Computed values

| crystal | system | theory | remark | ¹¹⁵In quadrupole coupling C_Q (eQV_zz/h) [MHz] |
|---|---|---|---|---|
| amorphous InGaZnO$_4$ quenched at 270 K/ps | In atom (bonded to 6 O; 2.49 Å from the defect) at interstitial H (charge +1; as a hydroxyl; nearest metals In at 2.5 Å, Zn at 2.5 Å, Zn at 2.7 Å, Zn at 2.7 Å and In at 2.7 Å) | LAK on r²SCAN geometries | such values missed their lab check, which had only other elements; a learned potential made the glass | -99 |